Computed values

Q: What does PBEsol on HSE06 geometries give for Al on Si's site next to interstitial H in β-Si3N4 (P63/m) (charge -1, spin 1/2, about Cs symmetry, nucleus: N with 2 Si at 1.70 Å and 1 Al at 1.84 Å, 2.37 Å from the atom with the most spin) (remark: this charge is never the stable one; the sign means little, as η is near 1)?
A: The quadrupole coupling eQVzz/h of ¹⁴N is -1.37 MHz.